{"compound": "SnAuCu6", "space_group": "P-6m2, No. 187", "method": "r2SCAN meta-GGA", "density [g/cc]": 10.73, "average nearest-neighbor distance [Å]": 2.589, "cell parameter a [Å]": 5.355, "c [Å]": 4.342, "mean distance between the gold site and the 12 closest atoms [Å]": 2.690}
{"compound": "Ag3Cu3Sn2", "space_group": "Pmmm", "method": "DFT (PBEsol)", "density [g/cc]": 9.709, "average nearest-neighbor distance [Å]": 2.777, "cell parameter a [Å]": 3.919, "cell length b [Å]": 4.060, "c [Å]": 8.080, "mean distance between the silver site and the 12 closest atoms [Å]": 2.845}
{"compound": "AlB4N5", "space_group": "Imm2", "method": "r2SCAN meta-GGA", "density [g/cc]": 3.470, "average nearest-neighbor distance [Å]": 1.593, "cell parameter a [Å]": 2.657, "cell length b [Å]": 13.40, "c [Å]": 3.770, "mean distance between the aluminum site and the 4 closest atoms [Å]": 1.806}
{"compound": "NiRh4Hf3", "space_group": "P4/mmm, No. 123", "method": "r2SCAN meta-GGA", "density [g/cc]": 13.17, "average nearest-neighbor distance [Å]": 2.736, "cell parameter a [Å]": 4.391, "c [Å]": 6.577, "mean distance between the hafnium site and the 14 closest atoms [Å]": 2.922}
{"compound": "MnSrCl4", "space_group": "P2/m, No. 10", "method": "r2SCAN+rVV10", "density [g/cc]": 2.938, "average nearest-neighbor distance [Å]": 2.612, "cell parameter a [Å]": 5.765, "cell length b [Å]": 3.967, "c [Å]": 7.030, "conventional-cell β [degrees]": 91.92}
{"compound": "Hf4AuC2As", "space_group": "P-6m2", "method": "r2SCAN meta-GGA", "density [g/cc]": 13.08, "average nearest-neighbor distance [Å]": 2.431, "cell parameter a [Å]": 3.364, "c [Å]": 13.08, "mean distance between the hafnium site and the 3 closest atoms [Å]": 2.310}
{"compound": "C8H6I4", "space_group": "P-1, No. 2", "method": "r2SCAN+D3(BJ)", "density [g/cc]": 3.347, "average nearest-neighbor distance [Å]": 1.390, "cell parameter a [Å]": 4.441, "cell length b [Å]": 7.737, "c [Å]": 9.257, "average distance from the I site to the atoms in its nearest-neighbour shell [Å]": 2.153}
{"compound": "Ag5Ga2", "space_group": "P-1", "method": "DFT (PBEsol)", "density [g/cc]": 9.816, "average nearest-neighbor distance [Å]": 2.777, "cell parameter a [Å]": 4.882, "cell length b [Å]": 4.931, "c [Å]": 5.018, "mean distance between the gallium site and the 12 closest atoms [Å]": 2.847}
{"compound": "GdZnSi", "space_group": "P-6m2", "method": "DFT (PBEsol)", "density [g/cc]": 7.157, "average nearest-neighbor distance [Å]": 2.606, "cell parameter a [Å]": 4.086, "c [Å]": 4.023, "mean distance between the gadolinium site and the 12 closest atoms [Å]": 3.100}
{"compound": "AlPu", "space_group": "P4/mmm, No. 123", "method": "DFT (PBEsol)", "density [g/cc]": 11.32, "cell parameter a [Å]": 2.923, "c [Å]": 4.652, "mean distance between the aluminum site and the 2 closest atoms [Å]": 2.923}
{"compound": "PdK2S2", "space_group": "Cmc2_1, No. 36", "method": "r2SCAN meta-GGA", "density [g/cc]": 3.315, "average nearest-neighbor distance [Å]": 2.700, "cell parameter a [Å]": 3.625, "cell length b [Å]": 11.58, "c [Å]": 11.88, "minimum Pd–neighbor distance d_min [Å]": 2.381}
{"compound": "Ag2TlRbTe2", "space_group": "Pnnm, No. 58", "system": "P2/m order with 75% unlike pairs", "method": "HSE06 hybrid DFT", "density [g/cc]": 6.340, "average nearest-neighbor distance [Å]": 3.079}
{"compound": "Ga2Sb4N3P3", "space_group": "P3m1", "method": "r2SCAN meta-GGA", "density [g/cc]": 5.087, "average nearest-neighbor distance [Å]": 2.304, "cell parameter a [Å]": 3.653, "c [Å]": 21.51, "average distance from the Sb site to the atoms in its nearest-neighbour shell [Å]": 2.501}
{"compound": "Sb3TeS2", "space_group": "P-3m1, No. 164", "method": "r2SCAN+D3(BJ)", "density [g/cc]": 5.536, "average nearest-neighbor distance [Å]": 2.824, "cell parameter a [Å]": 4.052, "c [Å]": 23.50, "average distance from the Sb site to the atoms in its nearest-neighbour shell [Å]": 2.857}
{"compound": "Ti5Pb4", "space_group": "I4/mmm", "method": "DFT (PBEsol)", "density [g/cc]": 9.820, "average nearest-neighbor distance [Å]": 2.891, "cell parameter a [Å]": 9.861, "c [Å]": 3.715, "mean distance between the lead site and the 14 closest atoms [Å]": 3.192}
{"compound": "PdCoAs", "space_group": "F-43m, No. 216", "method": "r2SCAN meta-GGA", "density [g/cc]": 9.000, "average nearest-neighbor distance [Å]": 2.433, "cell parameter a [Å]": 5.618, "minimum Pd–neighbor distance d_min [Å]": 2.433}